When an In atom (neighbours O at 2.09, 2.18, 2.19 and 2.27 Å; nearest metal Zn at 3.03 Å; 1.96 Å from the defect) with the most spin in its sphere at an O vacancy with one H 3.5 Å away (charge 0; as H on metal; the missing O was bonded to 3 In; the metals nearest to the vacant site are In at 2.0 Å, In at 2.3 Å, In at 2.5 Å, In at 2.8 Å and Zn at 3.4 Å) in amorphous In-Ga-Zn-O (In:Ga:Zn = 5:1:6) is calculated with HSE06 on r2SCAN geometries (remark: a learned potential made the glass; it may ionize in a larger cell; this form is never the stable one in HSE06), the atomic s spin population ρs in the PAW sphere is 0.107 electrons, the p-projected spin density integrated over the atomic PAW sphere is 0.067 electrons and the d component of the site-projected spin magnetisation (PAW sphere) is 0.008 electrons.
When an In atom (neighbours O at 2.07, 2.11, 2.12 and 2.29 Å; H at 2.40 Å; nearest metal Zn at 2.90 Å; 1.94 Å from the defect) at an O vacancy with one H 3.5 Å away (charge 0; as H on metal; the missing O was bonded to 2 In, 1 Ga and 1 Zn; the metals nearest to the vacant site are Zn at 1.9 Å, In at 1.9 Å, Zn at 2.7 Å, In at 2.7 Å and In at 3.5 Å) in amorphous In-Ga-Zn oxide (In:Ga:Zn = 4:1:1) is calculated with LAK on r2SCAN geometries (remark: a learned potential made the glass; it may ionize in a larger cell; this form is never the stable one in HSE06), the atomic s spin population ρs in the PAW sphere is 0.052 electrons, the p-projected spin density integrated over the atomic PAW sphere is 0.047 electrons and the d component of the site-projected spin magnetisation (PAW sphere) is 0.009 electrons.